Computed values

We ran r²SCAN on the Mn-Co-Ni compound Mn₃Co₂Ni₇ (space group #10) and found that its volume is 11 Å³ per atom. We ran PBE on Ni₆GeAl (space group #123) (remark: doubtful) and found that its density of states within about 0.4 eV of the Fermi level is 0.742 states/eV per atom and its spin polarisation near the Fermi level is -22.50 %. When ordered In₀.₅Ga₀.₅Se (space group #12) is calculated with RPBE+D3, the hole mass (harmonic mean over directions) is 0.274 m_e. When a bromine substitutional on selenium (next to 3 W) in WMo₃S₆Se₂ (space group #156) (1 in 6) is calculated with PBE+D3(BJ), the calculated widest gap near the Fermi level is 0.438 eV and the calculated gap between filled and empty levels is 0.000 eV. When Si₄GeC₃ (space group #215) is calculated with PBE, the transverse speed of sound in a polycrystal is 5.494 km/s and the elastic Debye temperature is 772.0 K. When a neutral tantalum vacancy defect in TaAsO₅ (space group #129) (28-atom cell) is calculated with PBEsol, the net spin moment of the cell is 5 μB and the largest spin moment on one atom is 0.922 μB. When the (001) surface plane of ordered Ge₀.₅Si₀.₅O₂ (space group #113) (16.7 Å film) is calculated with PBE+D3(BJ) (remark: doubtful: it includes the strain energy of another functional's geometry), the surface energy is 2.7 J/m². When the lanthanum scandium tantalum oxide LaScTa₂O₈ (space group #21) is calculated with PBEsol, the mean distance from La to its 6 nearest neighbours is 2.378 Å. We ran r2SCAN+D3(BJ)-ATM on a free-standing 2D crystal of ordered Sb₂S₁.₅Te₁.₅ (space group #8) (3 layers) (remark: doubtful) and found that its work function is 5.9 eV. When AlGa₃Sb₃As (space group #38) is calculated with r²SCAN, the volume is 28 Å³ per atom. We ran PET-OMAD-S+D3(BJ) (machine-learned potential) on a free-standing 2D crystal of MoSeTe (space group #186) (2 layers) and found that its cleavage energy is 1.0 J/m². We ran r²SCAN on the (101̄0) surface plane of magnesium palladium oxide MgPdO₂ (space group #166) (3.5 Å film) and found that its work function is 4.9 eV. When a free-standing 2D crystal of vanadium chromium bromide VCrBr₆ is calculated with r²SCAN, the largest spin moment on one atom is 3.080 μB. When a neutral vanadium vacancy defect in vanadium nickel silicide VNiSi (space group #216) (24-atom cell, from the pure elements) is calculated with PET-OMat-S (machine-learned potential), the formation energy is 0.6 eV. When Si₂CGe (space group #156) is calculated with PBE, the lattice constant a is 3.458 Å and the lattice constant c is 5.957 Å. When Ti₃CN₂ (space group #139) is calculated with r²SCAN, the volume is 10 Å³ per atom. When a neutral Se vacancy (site 3 of 3) in W2SSe3 (space group P3m1) (24-atom cell) is calculated with PBE+D3(BJ), the mean outward shift of the defect site's first shell of neighbours is -0.080 Å and the largest shift of a host atom is 0.100 Å. We ran PBEsol on a neutral gallium vacancy defect (site 1 of 3) in ordered Ga₀.₆Al₀.₄N (space group #8) (30-atom cell) and found that its mean outward shift of the defect site's first shell of neighbours is 0.178 Å and its largest shift of a host atom is 0.194 Å. In experiments on Cs2O (R-3m), the electron affinity is 0.6 eV. We ran TPSS on the (11-20) surface of anti-CdCl2-type Cs2O (space group R-3m) (10.3 Å film) and found that its electron affinity is 1.1 eV. We ran PBE on the (112̄0) surface plane of lutetium platinum bismuth antimonide Lu₂Pt₂BiSb (space group #160) (6.9 Å film) (remark: doubtful: it includes the strain energy of another functional's geometry) and found that its surface energy is 1.2 J/m². When a neutral Zr-on-Ge antisite (site 2 of 2) in HfZrGe2O8 (space group I-4m2) (36-atom cell) is calculated with PBEsol, the mean outward shift of the defect site's first shell of neighbours is 0.150 Å and the largest shift of a host atom is 0.159 Å. When the (112̄0) surface plane of ordered Sn₀.₂₅Si₀.₇₅C (space group #156) (8.0 Å film) is calculated with HSE06@PBE, the ionization energy is 5.5 eV. We ran PBE on thortveitite-type Sc₂Ge₂O₇ (space group #12) and found that its mean distance from Ge to its 4 nearest neighbours is 1.770 Å. We ran r²SCAN on face-centered cubic Ru and found that its density of states within about 0.4 eV of the Fermi level is 1.047 states/eV per atom.